V_O near the m-HfO2(001)/a-SiO2 interface, 6.0 Å into the amorphous SiO2 from interface 1, total charge 0, reaction: Si-Si + a free H atom → Si• + H-Si, or a bridge of H
functional: DFT-HSE06
remark: one path at one site in one model; not checked against measurements
energy of the initial state relative to the neutral site alone and a free H atom: 0.05 eV
energy of the transition state relative to the neutral site alone and a free H atom: 0.14 eV
energy of the final state relative to the neutral site alone and a free H atom: -0.55 eV